Relaxed structures from a DFT study of the reaction SiH3N(CH3)2* → SiH2N(CH3)2* + H* on Si-terminated MnP-type RhSi(011) (axes b < a < c) precovered with 7.6 Cl per nm²

They can include metastable forms and reference structures, such as a clean host or a free molecule. Learned potentials proposed many of the starting structures, and made any amorphous part.

A slab (Cl12Rh48Si48), relaxed in rev-vdW-DF2 with the first 48 atoms held:
108
Lattice="13.2151 0 0 -5.5688 11.9845 0 0 0 25" pbc="T T F"
Si 12.645 1.027 6
Si 5.431 1.414 6
Si 7.949 4.023 6
Si 0.735 4.41 6
Si 3.253 7.019 6
Si 9.255 7.406 6
Si -1.443 10.016 6
Si 4.559 10.403 6
Rh 10.353 0.718 6.726
Rh 1.421 2.201 6.726
Rh 5.657 3.714 6.726
Rh 9.94 5.197 6.726
Rh 0.961 6.71 6.726
Rh 5.244 8.194 6.726
Rh -3.735 9.707 6.726
Rh 0.548 11.19 6.726
Rh 3.475 0.243 6.992
Rh 7.711 1.756 6.992
Rh -1.221 3.239 6.992
Rh 3.015 4.752 6.992
Rh 7.298 6.235 6.992
Rh -1.681 7.748 6.992
Rh 2.602 9.231 6.992
Rh 6.838 10.744 6.992
Si 3.701 2.543 7.718
Si 9.702 2.93 7.718
Si -0.995 5.539 7.718
Si 5.006 5.926 7.718
Si 7.524 8.535 7.718
Si 0.31 8.922 7.718
Si 2.828 11.531 7.718
Si -4.386 11.918 7.718
Si 0.161 2.173 8.795
Si 6.162 2.559 8.795
Si 8.68 5.169 8.795
Si 1.466 5.556 8.795
Si 3.984 8.165 8.795
Si -3.23 8.552 8.795
Si -0.712 11.161 8.795
Si 5.289 11.548 8.795
Rh 6.848 0.35 9.521
Rh 11.084 1.863 9.521
Rh 2.152 3.346 9.521
Rh 6.388 4.859 9.521
Rh -2.544 6.343 9.521
Rh 1.692 7.856 9.521
Rh 5.975 9.339 9.521
Rh -3.004 10.852 9.521
Rh 3.744 5.928 9.712
Rh 3.356 10.39 9.708
Rh 7.578 11.938 9.75
Rh 4.235 1.404 9.793
Rh 8.447 2.936 9.796
Rh -0.474 4.386 9.751
Rh 8.056 7.397 9.807
Rh -0.952 8.926 9.796
Si 9.093 0.713 10.513
Si 1.952 1.083 10.509
Si 4.416 3.728 10.47
Si 10.472 4.072 10.514
Si -0.286 6.713 10.514
Si 5.753 7.061 10.501
Si 8.239 9.722 10.487
Si 1.07 10.071 10.472
Si 5.637 0.408 11.606
Si 11.616 0.765 11.641
Si 0.972 3.443 11.644
Si 6.949 3.82 11.605
Si 9.496 6.423 11.618
Si -2.455 9.81 11.612
Si 2.272 6.801 11.69
Si 4.723 9.445 11.653
Rh 3.007 4.575 12.166
Rh 2.427 9.151 12.153
Rh 6.806 10.538 12.203
Rh 3.333 0.126 12.329
Rh 7.608 1.583 12.313
Rh -1.344 3.105 12.255
Rh 0.304 5.618 12.44
Rh 7.186 6.099 12.358
Rh -1.739 7.59 12.352
Rh 0.665 1.144 12.451
Rh 5.01 2.639 12.49
Rh 9.225 4.149 12.509
Rh 4.533 7.136 12.467
Rh 8.849 8.638 12.521
Rh -0.183 10.148 12.506
Rh 4.104 11.634 12.47
Si 6.509 8.348 13.059
Si 9.818 1.941 13.343
Si 2.733 2.361 13.297
Si 5.087 4.96 13.323
Si -1.919 5.25 13.309
Si 0.573 7.937 13.287
Si 1.885 11.186 13.328
Si -4.309 10.983 13.35
Cl 6.359 1.949 14.4
Cl -0.502 2.115 14.354
Cl 8.043 5.113 14.432
Cl -2.973 8.002 14.433
Cl -1.361 11.136 14.417
Cl 0.881 7.687 15.316
Cl 9.73 1.893 15.408
Cl 2.644 2.473 15.356
Cl -1.736 5.144 15.366
Cl 4.902 5.195 15.374
Cl -4.495 10.981 15.412
Cl 2.087 11.047 15.38
